DFT results

compound	space group	case	theory	remark	result
GeSb2Se4	-	two-dimensional crystal	vdW-DF-C09	doubtful	ionization energy 4.93 eV
Ni2SrAs2 (101)	#139	d_slab = 7.7 Å	MACE-MPA-0 (machine-learned potential)	-	E_surf 0.65 J m-2